Calculations on GaP:Cd (F-43m, [Cd] = 1.5×10²¹ cm⁻³, 6.25% of the Ga sublattice) (periodic array of neutral dopants, at the undoped r2SCAN lattice, no spin-orbit coupling) with LAK on r2SCAN geometries (remark: not checked against measurements) yield a cell volume times rms matrix element of the dopant potential between valence states separated by 0.81 Å⁻¹ and lying 0.29 eV from the band edge of 100 eV Å³.
With LAK on r2SCAN geometries, we obtain for P-4m2 GaAlAs$_2$ with 3.4×10²⁰ Be atoms/cm³ occupying 3.12% of the Al positions (ordered alloy, periodic array of neutral dopants, at the undoped r2SCAN lattice, no spin-orbit coupling) (remark: not checked against measurements) a cell volume times rms matrix element of the dopant potential between valence states separated by 0.48 Å⁻¹ and lying 0.17 eV from the band edge of 35 eV Å³.